Computed values

| compound | symmetry | case | functional | calculated maximum bandgap in the neighbourhood of the Fermi energy [eV] | calculated occupied-unoccupied gap [eV] | total spin magnetic moment of the cell [Bohr magnetons] | maximum atom-resolved spin moment [Bohr magnetons] |
|---|---|---|---|---|---|---|---|
| KGeCl3 | P-1 | neutral v_Cl center (4-fold site), 30-atom supercell | HSE06 | 1.887 | 1.531 | 1 | 0.222 |